DFT results

amorphous SiO2 with 1.4 free OH groups per square nanometre, ligand transfer O* + POCl3 → O-POCl2* + Cl*, which hands Cl to a top Si atom (originally bonded to 4 O), 1.45 nm² cell; r2SCAN+rVV10 (remark: one patch of a glass that a learned potential made; the site is in a strained three-membered ring; the surface is metastable, as it has a lower form); new chlorine–silicon bond length in the product 2.07 Å; new phosphorus–oxygen bond length in the product 1.55 Å
Si, substitutional tin atom adjacent to an interstitial nickel atom, net spin 1 μB at charge +1 and 0 μB at charge 0; HISS (remark: the pair isn't bound at some charges; such values missed their lab check); free-to-bound emission linewidth at 0 K (electron capture in charge state +1) 0.12 eV; emission bandwidth at 0 K for hole capture by a center of charge 0 0.13 eV
manganese at the coincidence-site-lattice interface between copper (111) and tantalum-terminated rock-salt TaN(111), one solute atom per 0.72 nm², matched at 13:9 surface cells, rotated by 13.9°, TaN strained by -2.3% and -2.3%; DFT-PBEsol (remark: the same calculation in r2SCAN missed its lab check; an idealized interface, with no sites tried inside the TaN; the partner has distorted; the conductor would break within itself first); Rice-Wang change in cleavage work per impurity atom (negative when embrittling), impurity left on the TaN side of the cleaved interface 0.30 eV
sp²-bonded a-BN, reaction B-N + H2S → B-SH + H-N of one molecule with one B-N bond, mean over 3 typical bonds; r2SCAN on r2SCAN+rVV10 geometries (remark: the same calculation in r2SCAN+rVV10 missed its lab check on reaction energies; the glass is a bond-switching model; at some sites the attacked bond doesn't fully break); reaction energy relative to the gas-phase molecule and the pristine glass (negative = exothermic) 1.09 eV
bond-breaking step Si2H6* → SiH3SiH2* + H* on fluorine-precovered iridium (211), 12.8 F nm⁻², 1.09 nm² cell; RPBE//rev-vdW-DF2 (remark: the layer rearranges into a higher form than its reference, and a lower one may exist; a pose with a barely broken bond is lower; an adsorbed state may be short-lived; it may split as it lands; the barrier may be too low, as DFT didn't follow the whole path; an earlier saddle may be higher; the reactant is unbound in this method, so this means little); activation barrier relative to the adsorbed reactant 0.04 eV
amorphous phase of In-Ga-Zn-O with 1:1:4 cation stoichiometry, O atom (bonded to 4 Zn; 3.44 Å from the defect) at an O vacancy (charge +2; the missing O was bonded to 1 Ga and 3 Zn; nearest metals Ga at 1.8 Å, Zn at 2.0 Å, Zn at 2.3 Å, Zn at 2.5 Å and Ga at 2.9 Å); LAK on r2SCAN geometries (remark: such values missed their lab check; a learned potential made the glass); C_Q (e²qQ/h) of ¹⁷O -2.16 MHz
amorphous In2O3, In atom (bonded to 6 O; 3.76 Å from the defect) at an O vacancy holding two H (charge +2; as one H on metal and a hydroxyl; the missing O was bonded to 4 In; nearest metals In at 2.1 Å, In at 2.1 Å, In at 2.4 Å, In at 2.6 Å and In at 3.5 Å); DFT (r2SCAN) (remark: such values missed their lab check, which had only other elements; a learned potential made the glass); ¹¹⁵In NMR quadrupolar coupling parameter C_Q 164 MHz; η (EFG) 0.61
fluorinated monoclinic HfO2(-111), with 18.3 F per nm², after adding 3.1 HF per nm², one impact of a neutral 25 eV Ar atom, incident along the normal, aimed at a point 0.1 Å from the highest Hf atom, on a line that passes 0.82 Å from F 1.7 Å above the top and 0.10 Å from Hf at the top, slab at 0 K; r2SCAN molecular dynamics (remark: the total energy wasn't well conserved; one trajectory, not a mean); total kinetic energy of the atoms remaining at the end of the 318 fs trajectory 7.18 eV; ΔPE at the last time step (318 fs) 8.97 eV; energy lost to the surrounding solid (modeled as damping) by the end of the simulation at 318 fs 4.41 eV
SiO2/Si(001) interface (model 3), Si dangling bond (backed by three Si, a centre of the Pb family) with Al in place of the Si near the interface, 0.9 Å into the Si from interface 1; hybrid DFT (HSE06) (remark: one site in one model; this method missed its lab check); isotropic hyperfine coupling constant A_iso of the 27Al nucleus with the most spin density, charge state -1 556.6 MHz
W (Im-3m), ordered alloy with Mn substituting for 1 of 16 W atoms, neutral W15Mn cell of symmetry Pm-3m; DFT-PBEsol (remark: may be of another magnetic state); mean lattice parameter ⟨a⟩ (host-cell basis) 3.137 Å
Ge(100)-2×1 with the dangling bond of every dimer atom saturated by one H, etch step (*Ge)2(*GeH)Ge(CH3) + HF(g) → (*Ge)2GeF(CH3) + *GeH2 (HF breaking the Ge-Ge dimer bond), 1.28 nm² cell; transition-state theory on rev-vdW-DF2//r2SCAN+rVV10 (remark: r2SCAN+rVV10 missed its lab check on barriers); log10 of the reaction rate per free site in s⁻¹ from the gas phase at 1 Torr and 25 °C -14.0; log10 of the reaction rate per free site in s⁻¹ from the gas phase at 1 Torr and 250 °C -6.7; log10 of the reaction rate per free site in s⁻¹ from the gas phase at 1 Torr and 600 °C -2.7; common logarithm of the rate coefficient in s⁻¹ for crossing the barrier from the adsorbed state at 25 °C -7.8; common logarithm of the rate coefficient in s⁻¹ for crossing the barrier from the adsorbed state at 250 °C 0.6
monoclinic ZrO2 (P21/c), Sr on Zr's site next to Ta on Zr's site, charge -2, spin 1/2, about C1 symmetry, nucleus: Zr with 7 O at 1.99 to 2.32 Å, 3.92 Å from the atom with the most spin; hybrid DFT (HSE06) (remark: hardly checked against measurements for such a metal; the isotropic part is numerically unsure by about 3 MHz; the isotropic part lacks core polarization); ⁹¹Zr hyperfine interaction tensor eigenvalue closest to zero 4.83 MHz; A(⁹¹Zr) principal value (middle in magnitude) 6.41 MHz; largest-magnitude principal value of the ⁹¹Zr hyperfine tensor 9.09 MHz
oxidative addition reaction Ru(PF3)4 + H2 → RuH2(PF3)4 in the gas phase; r2SCAN-D4//ωB97X-D3(BJ) (remark: the same calculation in ωB97M-V missed its lab check on transition metals' reaction enthalpies); enthalpy of reaction at 298 K -164.3 kJ mol⁻¹
H loss from cyclo[CH2CH2CH2CHCH]* to the surface, giving cyclo[CH2CH2CHCHCH]* + H*, on Al/Ru-terminated RuAl(110); optB88-vdW//rev-vdW-DF2 (remark: not checked against measurements); ΔrE for separately adsorbed species -0.19 eV
amorphous In-Zn-O with In:Zn = 2:1, In atom (with a share of the trapped electrons; neighbours O at 2.14, 2.15, 2.18 and 2.39 Å; nearest metal In at 2.98 Å; 2.41 Å from the defect) at interstitial H (charge -1; as a hydroxyl; nearest metals In at 2.4 Å, In at 2.5 Å, Zn at 2.6 Å, In at 2.7 Å and In at 2.8 Å); LAK on r2SCAN geometries (remark: such values missed their lab check, which had only other elements; a learned potential made the glass; it may ionize in a larger cell; metals trap two of the electrons, and in HSE06 such forms are almost never as stable as charge +1; includes a lasting rearrangement of the glass; the sign means little, as η is near 1); ¹¹⁵In NMR quadrupolar coupling parameter C_Q -181 MHz; η (EFG) 0.97
TiO2 (anatase, (101) surface, no adsorbates), ordered monolayer of the thiol C11H25NS (R-SH → RS* + H*, R = 11-aminoundecyl, H* on a surface anion), 3.45 molecules per nm², 2 per cell; optB88-vdW on rev-vdW-DF2 geometries (remark: this kind of calculation missed its lab check; such changes were mostly too negative; protons moved, so the layer isn't quite the equation's product); change in work function after coating, taken as the vacuum-level step with band bending neglected -0.56 eV